Calculated properties

With DFT-PBEsol, we obtain for Ca4N2ClI (R-3m) (+2.4% biaxial strain in the (11-20) plane, other dimensions held) a theoretical minimum vertical band gap of 2.279 eV.

With hybrid DFT (HSE06), we obtain for rhombohedral NiMoF<sub>6</sub> (R-3, #148) an a-axis length of 5.208 angstrom, a unit-cell parameter c of 13.90 angstrom, a mass density of 4.097 g/cc and a nearest-neighbor distance averaged over all atoms of 1.958 angstrom.